When PtV₄ [C2/m] is calculated with r²SCAN, the average distance from the Pt site to its 14 nearest neighbors is 2.796 Å.